DFT results

| compound | case | method | remark | log₁₀ of the forward rate constant kf (s⁻¹) at 200 °C | log₁₀ of the forward rate constant kf (s⁻¹) at 300 °C | log₁₀ of the forward rate constant kf (s⁻¹) at 400 °C | common logarithm of the reaction probability per surface collision from the gas phase at 300 °C, layer blocking not included |
|---|---|---|---|---|---|---|---|
| reaction Ru(EtCp)(dmpd)* → Ru(CH3C(CH2)CHC(CH2)CH2)(EtCp)* + H* on Ru(10-15) precovered with 11.8 H per nm² | 1.69 nm² cell, dmpd: 2,4-dimethylpentadienyl | harmonic transition-state theory on r²SCAN+rVV10//rev-vdW-DF2 | the same calculation in rev-vdW-DF2 missed its lab check on clean surfaces' barriers; may be too fast, as any rise to the separated fragments isn't counted | 7.7 | 8.7 | 9.3 | 0.0 |